Calculated properties

We ran PBEsol ΔSCF on r2SCAN+rVV10 geometries on a C atom (in C4H12N, which has no bond to the surface; bonded to 3 H and C; one of 2 alike) of reacted HNEt2 (turned into C4H12N (with H from the slab, with no bond to the surface)) on (101) surface of α-cristobalite SiO2 with a single-silanol density of 4.9 nm⁻² (surface coverage 0.61 nm⁻²) (remark: its lab check passed, but had no case like this; other products may be lower) and found that its C 1s BE (vs. E_vac of the adsorbate-free surface, one-point calibration to experiment) is 290.88 eV.